DFT results

With PBE0-D3(BJ)/SMD//B3LYP-D4, we obtain for water-induced Ge–S bond scission in aqueous GeH2(OH)-SGeH3 (a molecular model of GeS2) (pure water, 3 explicit water molecules added, via the associative pathway) (remark: this method missed its lab check; rough, as its top isn't a saddle) a Gibbs energy barrier at 25 °C (largest rise from the reactants or any minimum reached first) of 90.9 kJ/mol and a log10 of the Eyring rate per bond in s⁻¹ (25 °C, in pure water) of -3.1. Calculations on the aqueous-phase reaction of H2O with Si(OH)3-SiH3 (Si cluster model) that breaks the Si-Si bond (pure water, 2 explicit water molecules added, via the associative pathway) with ωB97M-V/C-PCM//B3LYP-D4 (remark: this method missed its lab check) yield a Gibbs energy barrier at 25 °C (largest rise from the reactants or any minimum reached first) of 102.8 kJ/mol and a log10 of the Eyring rate per bond in s⁻¹ (25 °C, in pure water) of -5.2. With LC-ωPBE-D3(BJ)/SMD//B3LYP-D4, we obtain for the cleavage of the germanium–hydrogen bond by aqueous F⁻ in germanium modeled as a GeH(GeH3)(OH)–H cluster (3 additional explicit water molecules, 1 M etchant, associative pathway, not the lowest path found) (remark: this method missed its lab check; ωB97M-V's barriers for Ge and SiGe are far above those from measured etch rates) a Gibbs energy barrier at 25 °C (largest rise from the reactants or any minimum reached first) of 162.0 kJ/mol. Calculations on the two-HF pathway for Ge–O cleavage in the Ge(OH)3-OGe(OH)3 model of GeO2 in aqueous solution (3 additional explicit water molecules, 1 M preassociated etchant, alternative associative pathway, not the lowest path found) with PBE0-D3(BJ)/SMD//B3LYP-D4 (remark: this method missed its lab check) yield a Gibbs energy barrier at 25 °C (largest rise from the reactants or any minimum reached first) of 43.3 kJ/mol. Calculations on the aqueous-phase reaction of H2O with GeH(GeH3)2-GeH3 (Ge cluster model) that breaks the Ge-Ge bond (pure water, 3 explicit water molecules added, direct reaction, no adduct formed) with LC-ωPBE-D3(BJ)/SMD//B3LYP-D4 (remark: this method missed its lab check; rough, as its top isn't a saddle; ωB97M-V's barriers for Ge and SiGe are far above those from measured etch rates) yield a Gibbs energy barrier at 25 °C (largest rise from the reactants or any minimum reached first) of 190.7 kJ/mol and a log10 of the Eyring rate per bond in s⁻¹ (25 °C, in pure water) of -20.6. With ωB97M-V/SMD//B3LYP-D4, we obtain for the splitting of Si(OSiH3)2(OH)-OSiH3 (SiO2 model cluster) at the Si–O bond by H2O2 (its O–O bond remaining unbroken) under aqueous conditions (3 extra explicit H2O, [etchant] = 1 M, associative pathway) (remark: this method missed its lab check) a Gibbs energy barrier at 25 °C (largest rise from the reactants or any minimum reached first) of 84.6 kJ/mol, a log10 of the Eyring rate per bond in s⁻¹ (25 °C, 1 mol/L of etchant) of -2.0 and a log10 of the second-order Eyring rate constant per bond in L mol⁻¹ s⁻¹ (25 °C, dilute limit) of -2.0. With PBE0-D3(BJ)/SMD//B3LYP-D4, we obtain for the aqueous oxidation of the Si-Si bond of Si(SiH3)(PH2)(OH)-SiH3 (a cluster model of silicon with phosphorus) by H2O2 (3 further explicit waters, etchant at 1 mol/L, an alternative to the lowest path found, multistep oxidation) (remark: this method missed its lab check) a Gibbs energy barrier at 25 °C (largest rise from the reactants or any minimum reached first) of 99.6 kJ/mol. With ωB97M-V/SMD//B3LYP-D4, we obtain for the cleavage of the Si–O bond by aqueous F⁻ in the SiF3-OSi(OSiH3)3 cluster model of SiO2 (3 additional explicit water molecules, 1 M etchant, associative pathway, not the lowest path found) (remark: this method missed its lab check; rough, as a constrained structure stands in for a saddle) a Gibbs energy barrier at 25 °C (largest rise from the reactants or any minimum reached first) of 40.1 kJ/mol. With ωB97M-V/C-PCM//B3LYP-D4, we obtain for the aqueous cleavage of the Si-O bond of Si(OH)3-OB(OH)2 (a cluster model of borosilicate glass) by HF2⁻ (3 further explicit waters, etchant at 1 mol/L, an alternative to the lowest path found, associative path) (remark: this method missed its lab check) a Gibbs energy barrier at 25 °C (largest rise from the reactants or any minimum reached first) of 38.2 kJ/mol. With r2SCAN-D4/SMD//B3LYP-D4, we obtain for the aqueous cleavage of the Si-C bond of Si(OH)3-CH=CH2 (a cluster model of a low-k film, as made or after a plasma) by F⁻ (3 extra explicit H2O, [etchant] = 1 M, associative pathway) (remark: this method missed its lab check) a Gibbs energy barrier at 25 °C (largest rise from the reactants or any minimum reached first) of 122.9 kJ/mol and a log10 of the Eyring rate per bond in s⁻¹ (25 °C, 1 mol/L of etchant) of -8.7. With DLPNO-CCSD(T)/CBS//B3LYP-D4 plus ωB97M-V/SMD solvation, we obtain for the aqueous cleavage of the Si-O bond of SiH3-OH by F⁻ (3 further explicit waters, etchant at 1 mol/L, associative path) (remark: this method missed its lab check; rough, as its top isn't a saddle) a Gibbs energy barrier at 25 °C (largest rise from the reactants or any minimum reached first) of 83.7 kJ/mol and a log10 of the Eyring rate per bond in s⁻¹ (25 °C, 1 mol/L of etchant) of -1.9. Calculations on Ga–P bond oxidation in Ga(OH)2(H2O)-PH2 (GaP cluster model) by aqueous H2O2 (extra explicit H2O: 3, etchant: 1 mol/L, path: alternative to lowest found, mechanism: multistep oxidation) with r2SCAN-D4/SMD//B3LYP-D4 (remark: this method missed its lab check; the metal has fewer neighbors than in many solids, so may react far more easily than its film; the metal may hold too few waters; ωB97M-V's barriers on metals are below measured ones) yield a Gibbs energy barrier at 25 °C (largest rise from the reactants or any minimum reached first) of 67.5 kJ/mol. Calculations on the aqueous cleavage of the Si-N bond of SiF3-NHSiH3 (a cluster model of silicon nitride) by water (helped by NH4⁺) (3 extra explicit H2O, [etchant] = 1 M, associative pathway) with LC-ωPBE-D3(BJ)/SMD//B3LYP-D4 (remark: this method missed its lab check; ωB97M-V's Si-N barriers are far below those from measured etch rates) yield a Gibbs energy barrier at 25 °C (largest rise from the reactants or any minimum reached first) of 34.4 kJ/mol and a log10 of the Eyring rate per bond in s⁻¹ (25 °C, 1 mol/L of etchant) of 6.8. Calculations on the aqueous oxidation of the Ge-Ge bond of GeH2(GeH3)-GeH3 (a cluster model of germanium) by H2O2 with HF (one-step oxidation by 1 molar preassociated etchant with 3 added explicit waters) with ωB97M-V/SMD//B3LYP-D4 (remark: this method missed its lab check; B3LYP-D4 and ωB97M-V disagree, so the saddle may be misplaced; probably too high, as this functional overestimates saddles with a long O-O bond; ωB97M-V's barriers for Ge and SiGe are far above those from measured etch rates) yield a Gibbs energy barrier at 25 °C (largest rise from the reactants or any minimum reached first) of 170.8 kJ/mol and a log10 of the Eyring rate per bond in s⁻¹ (25 °C, 1 mol/L of preassociated etchant) of -17.1. Calculations on the aqueous cleavage of the Si-N bond of Si(NH2)3-NHSi(OH)3 (a cluster model of silicon nitride) by OH⁻ (3 further explicit waters, etchant at 1 mol/L, an alternative to the lowest path found, associative path) with r2SCAN-D4/SMD//B3LYP-D4 (remark: this method missed its lab check; ωB97M-V's Si-N barriers are far below those from measured etch rates) yield a Gibbs energy barrier at 25 °C (largest rise from the reactants or any minimum reached first) of 54.3 kJ/mol. Calculations on the reaction in water of the NH2O⁻ anion with the silicon nitride model compound Si(NHSiH3)3-NH2 to break the Si–N bond (3 extra explicit H2O, [etchant] = 1 M, associative pathway) with LC-ωPBE-D3(BJ)/SMD//B3LYP-D4 (remark: this method missed its lab check; a lower path may exist; ωB97M-V's Si-N barriers are far below those from measured etch rates) yield a Gibbs energy barrier at 25 °C (largest rise from the reactants or any minimum reached first) of 70.2 kJ/mol and a log10 of the Eyring rate per bond in s⁻¹ (25 °C, 1 mol/L of etchant) of 0.5. Calculations on the H3PO4-promoted aqueous hydrolysis of the B–O bond in the borosilicate glass model cluster B(OH)F–OSi(OH)3 (3 extra explicit H2O, [etchant] = 1 M, associative pathway) with ωB97M-V/SMD//B3LYP-D4 (remark: this method missed its lab check) yield a Gibbs energy barrier at 25 °C (largest rise from the reactants or any minimum reached first, even off the path) of 58.3 kJ/mol, a log10 of the Eyring rate per bond in s⁻¹ (25 °C, 1 mol/L of etchant) of 2.6 and a log10 of the second-order Eyring rate constant per bond in L mol⁻¹ s⁻¹ (25 °C, dilute limit) of 4.3. With ωB97M-V/C-PCM//B3LYP-D4, we obtain for the aqueous oxidation of the Si-H bond of Si(AsH2)(SiH3)(OH)-H (a cluster model of silicon with arsenic) by H2O2 (3 further explicit waters, etchant at 1 mol/L, an alternative to the lowest path found, one-step oxidation) (remark: this method missed its lab check; probably too high, as this functional overestimates saddles with a long O-O bond) a Gibbs energy barrier at 25 °C (largest rise from the reactants or any minimum reached first) of 165.1 kJ/mol. With ωB97M-V/SMD//B3LYP-D4, we obtain for the aqueous cleavage of the Si-Ge bond of SiH2(OH)-GeH3 (a cluster model of SiGe) by F⁻ (3 further explicit waters, etchant at 1 mol/L, associative path) (remark: this method missed its lab check; rough, as its top isn't a saddle; ωB97M-V's barriers for Ge and SiGe are far above those from measured etch rates) a Gibbs energy barrier at 25 °C (largest rise from the reactants or any minimum reached first) of 46.7 kJ/mol, a log10 of the Eyring rate per bond in s⁻¹ (25 °C, 1 mol/L of etchant) of 4.6 and a log10 of the second-order Eyring rate constant per bond in L mol⁻¹ s⁻¹ (25 °C, dilute limit) of 4.6. With LC-ωPBE-D3(BJ)/SMD//B3LYP-D4, we obtain for wet-chemical scission of the aluminum silicate model compound Si(OH)3–OAl(OH)2(H2O) at its Si–O linkage by F⁻ in aqueous medium (3 extra explicit H2O, [etchant] = 1 M, associative pathway) (remark: this method missed its lab check; the metal has fewer neighbors than in many solids, so may react far more easily than its film; the metal may hold too few waters; forms with a further bridge, which can be much lower, were left out) a Gibbs energy barrier at 25 °C (largest rise from the reactants or any minimum reached first) of 69.1 kJ/mol and a log10 of the Eyring rate per bond in s⁻¹ (25 °C, 1 mol/L of etchant) of 0.7. With ωB97M-V/C-PCM//B3LYP-D4, we obtain for the aqueous oxidation of the Si-C bond of SiF3-CH3 (a cluster model of a low-k organosilicate) by HO2⁻ (multistep oxidation in 1 M etchant with 3 extra explicit solvent waters) (remark: this method missed its lab check; B3LYP-D4 and ωB97M-V disagree, so the saddle may be misplaced; probably too high, as this functional overestimates saddles with a long O-O bond) a Gibbs energy barrier at 25 °C (largest rise from the reactants or any minimum reached first, even off the path) of 139.0 kJ/mol and a log10 of the Eyring rate per bond in s⁻¹ (25 °C, 1 mol/L of etchant) of -11.5. With ωB97M-V/C-PCM//B3LYP-D4, we obtain for NH3-assisted hydrolysis of the Al–O bond in the Al2O3 cluster model Al(OH)2(H2O)-OAl(OH)2(H2O) in aqueous solution (extra explicit H2O: 3, etchant: 1 mol/L, reaction type: hydrolysis) (remark: this method missed its lab check; the metal has fewer neighbors than in many solids, so may react far more easily than its film; the metal may hold too few waters; ωB97M-V's barriers on metals are below measured ones; forms with a further bridge, which can be much lower, were left out) a Gibbs energy barrier at 25 °C (largest rise from the reactants or any minimum reached first) of 34.9 kJ/mol and a log10 of the Eyring rate per bond in s⁻¹ (25 °C, 1 mol/L of etchant) of 6.7. With DLPNO-CCSD(T)/CBS//B3LYP-D4 plus ωB97M-V/SMD solvation, we obtain for the aqueous-phase oxidation of SiHF2-SiH3 (a model cluster for silicon) by HO2⁻ at the Si-Si bond (multistep oxidation in 1 M etchant with 3 extra explicit solvent waters) (remark: this method missed its lab check; another path, with a much lower barrier, may be taken instead) a Gibbs energy barrier at 25 °C (largest rise from the reactants or any minimum reached first) of 26.2 kJ/mol and a log10 of the Eyring rate per bond in s⁻¹ (25 °C, 1 mol/L of etchant) of 8.2. With ωB97M-V/C-PCM//B3LYP-D4, we obtain for the breaking of the Si–N bond by two molecules of aqueous HF in a SiF3-NHSiH3 cluster representing silicon nitride (3 additional explicit water molecules, 1 M preassociated etchant, associative pathway) (remark: this method missed its lab check; rough, as its top isn't a saddle; ωB97M-V's Si-N barriers are far below those from measured etch rates) a Gibbs energy barrier at 25 °C (largest rise from the reactants or any minimum reached first) of 47.7 kJ/mol and a log10 of the Eyring rate per bond in s⁻¹ (25 °C, 1 mol/L of preassociated etchant) of 4.4. With DLPNO-CCSD(T)/CBS//B3LYP-D4 plus ωB97M-V/SMD solvation, we obtain for the aqueous cleavage of the In-P bond of In(OH)2(H2O)-PH2 (a cluster model of InP) by HF (no further explicit waters, etchant at 1 mol/L, a path on which the metal first binds the new group) (remark: this method missed its lab check; the metal has fewer neighbors than in many solids, so may react far more easily than its film; the metal may hold too few waters; ωB97M-V's barriers on metals are below measured ones) a Gibbs energy barrier at 25 °C (largest rise from the reactants or any minimum reached first, even off the path) of 106.2 kJ/mol and a log10 of the Eyring rate per bond in s⁻¹ (25 °C, 1 mol/L of etchant) of -5.8. With LC-ωPBE-D3(BJ)/SMD//B3LYP-D4, we obtain for the splitting of Si(OH)3-OSiH3 (SiO2 model cluster) at the Si–O bond by H2O2 (its O–O bond remaining unbroken) under aqueous conditions (3 extra explicit H2O, [etchant] = 1 M, associative pathway) (remark: this method missed its lab check) a Gibbs energy barrier at 25 °C (largest rise from the reactants or any minimum reached first) of 97.7 kJ/mol and a log10 of the Eyring rate per bond in s⁻¹ (25 °C, 1 mol/L of etchant) of -4.3. With LC-ωPBE-D3(BJ)/SMD//B3LYP-D4, we obtain for the aqueous cleavage of the P-O bond of [PH(O)2-OCH2CH3]⁻ by OH⁻ (3 further explicit waters, etchant at 1 mol/L, associative path) (remark: this method missed its lab check; continuum solvation is poor at so high a charge) a Gibbs energy barrier at 25 °C (largest rise from the reactants or any minimum reached first) of 125.5 kJ/mol and a log10 of the Eyring rate per bond in s⁻¹ (25 °C, 1 mol/L of etchant) of -9.2. Calculations on the aqueous cleavage of the Si-O bond of Si(OPO(OH)2)(OSiH3)2-OSiH3 (a cluster model of SiO2) by acid hydrolysis with H3O⁺ (3 further explicit waters, etchant at 1 mol/L, associative path) with r2SCAN-D4/SMD//B3LYP-D4 (remark: this method missed its lab check; probably too high, as the hydronium must stay beside the bond) yield a Gibbs energy barrier at 25 °C (largest rise from the reactants or any minimum reached first) of 62.4 kJ/mol and a log10 of the Eyring rate per bond in s⁻¹ (25 °C, 1 mol/L of etchant) of 1.9. Calculations on the GeH(GeH3)(OH)-H + CH3CO3H reaction (Ge–H oxidation in water, Ge cluster model) (concerted oxidation with 3 additional explicit waters, etchant concentration 1 mol L⁻¹) with ωB97M-V/SMD//B3LYP-D4 (remark: this method missed its lab check; B3LYP-D4 and ωB97M-V disagree, so the saddle may be misplaced; probably too high, as this functional overestimates saddles with a long O-O bond; ωB97M-V's barriers for Ge and SiGe are far above those from measured etch rates) yield a Gibbs energy barrier at 25 °C (largest rise from the reactants or any minimum reached first) of 124.2 kJ/mol, a log10 of the Eyring rate per bond in s⁻¹ (25 °C, 1 mol/L of etchant) of -9.0 and a log10 of the second-order Eyring rate constant per bond in L mol⁻¹ s⁻¹ (25 °C, dilute limit) of -9.0. Calculations on the aqueous oxidation of the Si-H bond of Si(SiH3)(PH2)(OH)-H (a cluster model of silicon with phosphorus) by peracetic acid (etchant conc. 1 M, 3 added explicit waters, alternate to the lowest path located, single-step oxidation mechanism) with LC-ωPBE-D3(BJ)/SMD//B3LYP-D4 (remark: this method missed its lab check) yield a Gibbs energy barrier at 25 °C (largest rise from the reactants or any minimum reached first) of 150.9 kJ/mol. With LC-ωPBE-D3(BJ)/SMD//B3LYP-D4, we obtain for acid hydrolysis of the Si–O bond in the low-k organosilicate cluster model Si(CH3)(OH)2-OSi(OH)3 by aqueous H3O⁺ (with 3 extra explicit water molecules and 1 M etchant, via a direct route with no adduct, other than the lowest route identified) (remark: this method missed its lab check; probably too high, as the hydronium must stay beside the bond) a Gibbs energy barrier at 25 °C (largest rise from the reactants or any minimum reached first) of 99.2 kJ/mol. Calculations on the wet-chemical oxidation by aqueous HO2⁻ of the Si-Si bond of SiF2-Si on a Si(100)-like edge of a 10-atom Si cage cluster passivated with H (extra explicit H2O: 3, etchant: 1 mol/L, path: alternative to lowest found, mechanism: multistep oxidation) with PBE0-D3(BJ)/SMD//B3LYP-D4 (remark: this method missed its lab check; rough, as a constrained structure stands in for a saddle) yield a Gibbs energy barrier at 25 °C (largest rise from the reactants or any minimum reached first) of 43.4 kJ/mol.